DFT results

ZrO<sub>2</sub>, tetragonal, S.G. P42/nmc, 6.25% of cation sites occupied by Ti, clamped to the polar phase's (001) plane at 0% biaxial strain, in its own lowest orientation, one quasi-random Zr30Ti2O64 cell by r2SCAN (remark: the same calculation in r2SCAN+rVV10 missed its lab check) → total energy difference with respect to the Pca2_1 ferroelectric film 20.7 meV per formula unit
non-crystalline SiBCN with 8 atom % H (represented by Si<sub>28</sub>B<sub>24</sub>N<sub>54</sub>C<sub>8</sub>H<sub>10</sub>), one NH3 molecule, at one cell's lowest site, centred 2.45 Å from the nearest atom of the undisturbed glass, closest contact H to N 1.75 Å, at rest by r2SCAN+rVV10 (remark: the glass is a bond-switching model; for the intact gas, which may also react with the glass) → highest harmonic frequency of the guest (host atoms fixed) 3470 1/cm, 2nd highest harmonic frequency of the guest (host atoms fixed) 3240 1/cm, 3rd largest harmonic wavenumber of the guest species with the host immobilized 2780 1/cm, ω<sub>harm</sub> of the guest (4th highest mode, fixed host) 1590 1/cm, ω<sub>harm</sub> of the guest (5th highest mode, fixed host) 1590 1/cm, ω<sub>harm</sub> of the guest (6th highest mode, fixed host) 1360 1/cm
α-aluminum oxide (R-3c), oxygen-oxygen pair (O<sub>i</sub>–O<sub>i</sub>), in its lowest form at each charge by DD-r2SCAN (remark: not checked against measurements) → Ω<sub>rel</sub> at q = 0 24.4 Å³, strain derivative of the formation energy in charge state 0 under tensile biaxial strain in the (001) plane -328 meV/%, dE_f/dε for uniaxial stress ∥ [100] (ε > 0 in tension, q = 0, min. over orientations) -129 meV/%, rate of change of the formation energy with uniaxial-stress tensile strain along [100], q = 0, highest value over orientations -109 meV/%
bare NiAl(110), surface Al atom (bonded to 6 Ni and 4 Al, and to Cl of the adsorbate; level with the adsorbate-free surface's top heavy atom; one of 2 alike) beside reacted SiMe2Cl2 (split into C2H6ClSi (on Al and Ni) and Cl (on Al and Ni)), coverage 1.08 per nm² by r2SCAN ΔSCF on r2SCAN+rVV10 geometries (remark: its lab check passed, but had no case like this; other products may be lower) → Al 2p3/2 relative binding energy (substrate line set to zero) 0.49 eV, Al 2p3/2 CLS in the initial-state approximation, relative to the substrate peak 0.58 eV, final-state (screening) contribution to the Al 2p3/2 binding energy shift from the substrate line -0.09 eV